Q: What does rev-vdW-DF2 give for an ordered monolayer of the phosphonic acid C4H11O3P (R-PO(OH)2 → RPO3H* + H*, R = butyl, H* on a surface anion) on bare monoclinic HfO2(001) (2.53 molecules per nm², 2 per cell) (remark: not checked against measurements; protons moved, so the layer isn't quite the equation's product; includes a rearrangement of the surface)?
A: The average reaction energy per adsorbate (uncoated surface and gas as reference, negative = favourable) is -4.01 eV and the area-normalized reaction energy with respect to the uncoated substrate and the vapor (negative values favorable) is -10.1 eV/nm².

Q: What does BEEF-vdW on rev-vdW-DF2 geometries give for an ordered monolayer of the phosphonic acid C8H19O3P (R-PO(OH)2 → RPO3H* + ½ H2, R = octyl) on bare Cu(111) surface (surface density 5.21 molecules per nm², 2 in each cell) (remark: not checked against measurements)?
A: The average reaction energy per adsorbate (uncoated surface and gas as reference, negative = favourable) is -1.19 eV and the work function of the bare surface is 4.99 eV.

Q: What does r2SCAN+rVV10 on rev-vdW-DF2 geometries give for an ordered monolayer of the alcohol C8H18O (R-OH → RO* + H*, R = octyl, H* on a surface anion) on pristine (0001) face of the α polymorph of Al2O3 (surface density 3.41 molecules per nm², 2 in each cell) (remark: not checked against measurements; protons moved, so the layer isn't quite the equation's product; a surface atom has sunk, which raises the work function, and another form may be as low)?
A: The average reaction energy per adsorbate (uncoated surface and gas as reference, negative = favourable) is -2.41 eV.